Computed values

1. hydroxylated α-cristobalite SiO$_{2}$(101) (single silanols, 4.9 OH/nm²), band of the torsion of CH3 bonded to C (mixed with the skeletal bend at N bonded to two C and Si; rock of CH3 bonded to C; one mode per cell) at the reacting site after the step O-SiMe3* + SiH2(NEt2)2 → O-SiH2(NEt2)* + SiMe3(NEt2) (earlier: SiMe3(NMe2) binds at O-H and loses NMe2 as HNMe2), 1.6 nm² per periodic cell: r²SCAN+rVV10 (remark: not checked against measurements; the product may have lower forms; less sure, as it couples to atoms that were held) IR band intensity per simulation cell (electric field along the surface normal) 0.1 km/mol
2. Ga-Zn-O in the amorphous phase (Ga:Zn at. ratio 1:2), Zn atom (bonded to 4 O; to 3 O without the defect; 2.59 Å from the defect) at an O vacancy with one H 2.1 Å away (charge +1; as H on metal; the missing O was bonded to 3 Ga; the metals nearest to the vacant site are Ga at 1.9 Å, Ga at 2.2 Å, Ga at 2.4 Å, Zn at 2.6 Å and Zn at 2.7 Å): DFT-r2SCAN (remark: not checked against measurements; a learned potential made the glass; without the cell's charged background, about 0.2 eV higher per unit of positive charge; with the core hole its sign may differ) Zn 1s XPS binding energy shift (initial-state approximation) referenced to the mean of all Zn sites in the defect-free film 0.16 eV, defect-induced initial-state shift in the Zn 1s binding energy of the same atom -0.43 eV
3. WS$_{2}$, W PKA, 2H phase, S coordination 6, 150 atoms, 0 K, r2SCAN+rVV10 a and c, Miller-Bravais recoil direction [-1 0.5 0.5 0.29], 24° from the nearest bond, impact parameter 1.0 Å relative to the S atom 2.2 Å ahead, one trajectory, recoil energy 20.6 eV: PBEsol on r²SCAN geometries (remark: not checked against measurements) stored defect energy after relaxation 9.28 eV
4. substitutional N on an O site near the amorphous Al$_{2}$O$_{3}$/amorphous InGaZn$_{4}$O$_{7}$ interface, d$_{int}$ = 0.3 Å (in a-Al$_{2}$O$_{3}$, from interface #1): DFT-r2SCAN (remark: one site in one model; a metastable level in HSE06; the glass itself may hold the carrier; includes a wider rearrangement of the stack; the same calculation in HSE06 missed its lab check) (+1/0) charge transition level above the a-InGaZn$_{4}$O$_{7}$ VBM 0.16 eV, (0/-1) charge transition level above the a-InGaZn$_{4}$O$_{7}$ VBM 0.52 eV
5. B diffusion along the coincidence interface of Rh(111) with bcc Ta(110), matched at 6:5 surface cells, rotated by 19.5°, Ta strained by -0.4% and -2.4%: DFT-r2SCAN (remark: this method missed its lab check; an idealized interface) E$_{seg}$ relative to the most stable bulk Rh site (negative = bound) -0.25 eV
6. zinc-blende InP (space group F-43m), In on P's site, net spin 2 μB at charge +2 and 3 μB at charge +1: DD-r²SCAN + one-dimensional multiphonon theory with HSE06 coupling (remark: the spin is unsure; from an extrapolated curve; other routes probably dominate; such values missed their lab check badly, and real capture can be far faster) electron capture cross-section σ$_{n}$ at 300 K via direct multiphonon emission, defect charge q = +2 before capture 2.2e-20 cm²
7. first transition state in the aqueous oxidation of the Ge-Ge bond of Ge(GeH3)(OH)2-GeH3 (a cluster model of germanium) by peracetic acid, 3 further explicit waters, etchant at 1 mol/L, multistep oxidation; at this point: Ge-O forms and H transfer: B3LYP-D4/C-PCM Ge–Ge_LG distance (LG: leaving group) 2.442 Å, absolute value of the imaginary frequency 83 1/cm, forming Ge–O bond distance 2.672 Å, angle between the forming bond and the leaving-group bond 76 °
8. AlN(0001) with 75% F coverage relative to the top-layer Al sites, Ti atom (bonded to 4 Cl, and to 2 F of the surface) of intact adsorbed TiCl4, coverage 1.00 × 10¹⁴ cm⁻²: PBEsol ΔSCF on r²SCAN+rVV10 geometries (remark: not checked against measurements; the slab has an unscreened polarization field; a bond of the surface opens; less sure, as electrons probably drifted into a level that the hole pulls down; less sure for a transition metal in a compound) ΔE$_{B}$(Ti 2p3/2) relative to Ti bound to 4 Cl in TiCl$_{4}$(g) -0.12 eV
9. Ni2Si (space group Pnma), Sn on Ni's site, the lowest of the inequivalent sites: DFT-r2SCAN (remark: not checked against measurements) solution energy of Sn relative to bulk Sn and bulk Ni 3.57 eV
10. Ti-site Pd in amorphous Ru$_{50}$Ti$_{50}$, mean value over the sites sampled: PBEsol on r²SCAN geometries (remark: not checked against measurements; a learned potential made the glass; only 1 site gave a value; sites were chosen for an easy hop of the host's atom) solute–vacancy binding energy for an adjacent Ti vacancy (positive = attraction) 0.06 eV, migration barrier into a neighboring Ti vacancy 1.02 eV
11. one C atom on free-standing monolayer h-BN with a vacancy cluster of one N and its three nearest neighbours: rev-vdW-DF2 on r²SCAN+rVV10 geometries (remark: barely checked against measurements) E$_{b}$ (most stable site, vs. free atom, positive when bound) 9.72 eV, deepest-site energy referenced to an adatom on the defect-free sheet -8.58 eV
12. a 4-atom Zn cluster on Ru(0001), with a full layer of H in fcc hollows, lowest form found, unreacted with the surface: RPBE (remark: the same calculation in r2SCAN+rVV10 missed its lab check; a larger cell may hold a lower, longer shape) excess energy per atom relative to the bulk metal 0.46 eV, E$_{b}$ = (E$_{slab}$ + n E$_{atom}$ − E$_{cluster}$/slab)/n 0.29 eV, splitting energy into 2-atom + 2-atom adsorbed clusters 0.39 eV
13. CuI(110), reaction Cu* + PMe3(g) → Cu(PMe3)* at a top Cu atom (originally bonded to 3 I), 1.52 nm² slab cell: RPBE//r²SCAN+rVV10 (remark: not checked against measurements; includes a rearrangement of the surface) ΔE of ligand uptake -0.49 eV
14. hydroxyl-covered monoclinic HfO$_{2}$(001) with a bridging OH density of 7.6 × 10¹⁴ cm⁻², surface Hf atom (bonded to 7 O; 1.3 Å below the adsorbate-free surface's top heavy atom) beside reacted XeF2 (split into Xe (with no bond to the surface) and 2 × F (on Hf)), coverage 0.95 × 10¹⁴ cm⁻²: r²SCAN ΔSCF on r²SCAN+rVV10 geometries (remark: its lab check passed, but had no case like this; its calibration, in a metal, may not carry over; other products may be lower; less sure for a transition metal in a compound) BE(Hf 4f7/2) relative to E$_{vac}$ of the surface prior to adsorption (single-line experimental calibration) 21.75 eV
15. NbAs (space group I41md), free-standing 2.95 nm thick (001) film, 20 atomic layers, unlike faces with the top one Nb-terminated, with 8.3 N atoms/nm² adsorbed in an ordered layer on the top face: PBEsol on rescaled r²SCAN geometries (remark: not checked against measurements) surface binding energy per adsorbed N atom with respect to ½ N$_{2}$ (negative if favourable, not ZPE-corrected) -0.85 eV
16. GaN:As (wurtzite, 2.08% of anion sites substituted), no applied stress, Ga$_{48}$N$_{47}$As supercell, polarity inversion in 48 f.u. via the lowest-energy unconstrained route found: DFT-PBEsol (remark: not checked against measurements) polarization switching barrier 108.8 meV per formula unit
17. In-Ga-O in the amorphous phase (In:Ga at. ratio 1:2), O atom (bonded to 1 In and 2 Ga; 2.89 Å from the defect) at an O vacancy (charge 0; the missing O was bonded to 2 Ga; nearest metals Ga at 1.6 Å, Ga at 1.7 Å, Ga at 2.6 Å, In at 3.3 Å and In at 3.5 Å): LAK on r²SCAN geometries (remark: such values missed their lab check; a learned potential made the glass) C_Q(¹⁷O) 4.78 MHz
18. HfSiO$_{4}$ (space group #141), P-on-Si substitution next to a La-on-Hf substitution (P$_{\mathrm{Si}}$–La$_{\mathrm{Hf}}$), charge -1, spin 1/2, about C1 symmetry, nucleus: O with 1 Si at 1.63 Å and 2 Hf at 2.11 to 2.26 Å, 3.21 Å from the atom with the most spin: DFT-HSE06 (remark: this charge is never the stable one) a$_{iso}$(¹⁷O) -12.8 MHz, ¹⁷O anisotropic HFCC A$_{aniso}$ (A∥ = A$_{iso}$ + 2A_aniso) -2.11 MHz, nuclear quadrupole coupling constant of ¹⁷O -2.78 MHz, EFG asymmetry (V$_{xx}$ − V$_{yy}$)/V$_{zz}$ 0.89, spin-up minus spin-down electron count in the atom's Voronoi cell 0.026 electrons, PAW-sphere s spin population of the atom 0.001 electrons
19. single Co adatom on the Cu(111) surface alloy with 25 at.% Ru in the outermost layer: r²SCAN+rVV10 (remark: not checked against measurements; the slab's magnetism may be an artefact; the added element's arrangement is assumed) adatom migration barrier for hopping in the most favorable direction 0.323 eV
20. monoclinic ZrO2 (space group P21/c), Ir on Zr's site, net spin 0 μB at charge -1 and 1 μB at charge -2: DD-r²SCAN (remark: a lower electronic state was found; one charge is never the lowest (negative U); from an extrapolated curve; such values missed their lab check) Franck–Condon energy E$_{FC}$ in final charge state -2, from the ground-state geometry of initial charge state -1 1.89 eV
21. bare Pnma-NiSi(010) (shortest cell edge along b), C atom (in C3H9Si; bonded to 3 H and Si; one of 3 alike) of reacted SiMe3(NHSiMe3) (split into C3H9Si (on Si) and C3H10NSi (on Si)), coverage 0.44 × 10¹⁴ cm⁻²: r²SCAN ΔSCF on r²SCAN+rVV10 geometries (remark: its lab check passed, but had no case like this; the thin slab distorts; the surface is metastable, as it has a lower form; other products may be lower) C 1s BE (vs. E$_{F}$, one-point calibration to experiment) 283.93 eV
22. near-interface V_Ga at SiO$_{2}$/GaN(1$\bar{1}$00), 1.5 Å into the GaN from interface 2, at a site bonded to 4 N, Fermi level at the VBM of GaN, against α-Ga: HISS (remark: one site in one model; not converged with the cell's size; a hybrid's energy for a metal is a doubtful reference; not checked against measurements) ΔE$_{f}$, charge state -3 14.85 eV
23. Si(111), with one H on each top Si atom, after adsorbing 2.6 HCl per nm², 1.15 nm² cell: HSE06//r²SCAN+rVV10 (remark: a rebuilt layer, which a real surface needn't reach; r2SCAN+rVV10 missed its lab check on level shifts) VBM of the upper half of the slab vs. vacuum -5.60 eV, lowest unoccupied state in the upper half of the slab, referenced to the vacuum level -3.78 eV
24. B-covered Rh(100) surface (atomic B adlayer), slab cell with a surface area of 1.16 nm²: rev-vdW-DF2 electron work function at a surface coverage of 7.7 nm⁻² 5.72 eV, mean Bader charge per adsorbate at 7.7 per nm² 0.22 e